Simulation summary

compound, space group, system, functional, remark, result
Cu2PSe4, I-42m, -, DFT-PBEsol, -, density of states within about 0.2 eV of the Fermi level 0.759 states/eV per atom; shear modulus (Hill average) 13.73 GPa; Young's modulus (Hill average) 36.89 GPa; elastic constant C11 45.40 GPa; elastic constant C12 30.00 GPa; elastic constant C13 39.01 GPa
Ir5Rh, Amm2, "Pd substituting for Rh, 1 in 6", MS-PBEl, doubtful: it includes the strain energy of another functional's geometry, substitution energy 0.47 eV
Ba3In2O5Cl2, I4/mmm, "I substituting for Cl, 1 in 4", DFT (r2SCAN), -, lattice constant a 4.260 Å; lattice constant c 26.95 Å; mean distance from the doped site to its 14 nearest neighbours 3.821 Å; change in volume per atom 7.538 %
Cd2MgHg3Zn2S8, C2, -, PET-OMAD-S (machine-learned potential), -, energy of formation -0.61 eV/atom
Zn3AuMg4, R-3m, -, HSE03, -, density of states within about 0.2 eV of the Fermi level 0.269 states/eV per atom
In3AsSSe2, Pmn21, "antimony substitutional on arsenic (Sb_As), sublattice concentration 1/4", DD-r2SCANH, -, calculated widest gap near the Fermi level 1.296 eV; calculated gap between filled and empty levels 1.296 eV
KRb2At3(11-20), P-3m1, 7.8 Å thick film, DFT (r2SCAN), -, surface energy 0.18 J/m2
La8Al2Ge, C2/m, "(001) surface, 6.7 Å film", DFT (r2SCAN), -, surface energy 0.86 J/m2
Nb3TiB4, Pmm2, "gallium substitutional on boron (Ga_B) (site 4 of 4), sublattice concentration 1/16", DFT-PBEsol, -, density of states within about 0.4 eV of the Fermi level 0.306 states/eV per atom
B8 aluminum phosphide, -, "neutral phosphorus self-interstitial (P_i), 48-atom cell, P-rich growth conditions", DFT (LDA), doubtful: it includes the strain energy of another functional's geometry, defect formation energy 1.91 eV
Cu2ZnSiS4, Pmn21, "Hg substituting for Cu, 1 in 8", DFT (r2SCAN), doubtful: the result may have an error that comes from the set-up or the analysis, mean distance from the doped site to its 4 nearest neighbours 2.666 Å
Ca2Sr5(110), C2/m, 10.6 Å thick film, hybrid DFT (HSE06), -, work function 2.62 eV